First-principles data

PBE+D3(BJ) predicts that Br substituting for Se in Pt2S2SeTe (space group Pm) (1 in 4) has a unit cell dimension a of 4.760 Å, a unit-cell parameter b of 3.759 Å, a lattice parameter c of 6.526 Å, an average nearest-neighbor distance at the 3-coordinate dopant site of 2.614 Å and a volume change per atom of 1.129 %. SCAN gives a neutral Pd vacancy (next to 4 Se) in Pd2TeSe3 (space group P21) (24-atom cell, from the pure elements) (remark: doubtful: it includes the strain energy of another functional's geometry) a defect formation energy of 2.2 eV. DFT (LDA) predicts that CaCuP (space group P63/mmc) (remark: doubtful) has a D(E) averaged from about 0.4 eV below to about 0.4 eV above EF of 0.135 states/eV per atom. DFT-PBEsol gives Hf2Ti5N7 (space group C2/m, monoclinic) a ΔHf of -1.9 eV atom⁻¹. DFT-PBE gives the C54 TiGe2(010) surface (space group Fddd, orthorhombic) (10.7 Å thin film) a work function Φ of 4.6 eV. DFT-PBE gives a neutral N vacancy (site 4 of 6) in GaAl2N3 (space group P3m1, trigonal) (48-atom cell, chemical potentials of the pure elements) a defect formation energy of 5.6 eV. DFT (LDA) predicts that the neutral Ge self-interstitial in ordered Sn0.25Ge0.75 (space group P-4m2, tetragonal) (periodic cell with 32 atoms) has a D(E) averaged from about 0.4 eV below to about 0.4 eV above EF of 0.250 states/eV per atom. PBE0 gives the neutral O interstitial in LuTlSe2 (space group R-3m, rhombohedral) (periodic cell with 28 atoms) a computed largest eigenvalue gap in the neighborhood of the Fermi level of 1.668 eV and a computed HOMO-LUMO gap of 1.668 eV. RPBE predicts that a (010) film of FeCoB2 (about 8 Å thick (on the ordered crystal's own axes), with Mn for the outermost Fe) has a work function Φ of 4.4 eV. DFT (LDA) gives Se2S7 (space group P1) (remark: doubtful: it includes the strain energy of another functional's geometry) a mixing energy relative to Se and S in the P3121 structure of 19.71 meV/atom. DFT (LDA) gives a sheet of SnCuO2 (space group P4mm) (2 layers) (remark: doubtful) a work function Φ of 5.4 eV. DFT-r2SCAN gives Ti (space group Fm-3m, cubic) a D(E) averaged from about 0.4 eV below to about 0.4 eV above EF of 1.559 states/eV per atom. DFT-PBE predicts that the RuCuAl4(11-20) surface (space group R-3m, rhombohedral) (4.1 Å thin film) has an avg. NN distance rNN of 2.463 Å, a film thickness (nucleus to nucleus) of 2.182 Å and a separation of the closest pair of atoms of 2.422 Å. DFT-PBE gives I substituting for Se in Cu3SbSe4 (space group I-42m) (1 in 16) a unit cell dimension a of 5.747 Å, a lattice parameter c of 11.57 Å, an average nearest-neighbor distance at the 4-coordinate dopant site of 2.810 Å and a volume change per atom of 1.970 %. WC gives the (101) surface of NaBi (space group P4/mmm) (16.9 Å film) (remark: doubtful: it includes the strain energy of another functional's geometry) a surface energy of 0.3 J/m². PW91 predicts that the PtCu(11-20) surface (space group P-6m2, hexagonal) (8.2 Å thin film) (remark: doubtful: it includes the strain energy of another functional's geometry) has a surface energy of 2.1 J/m².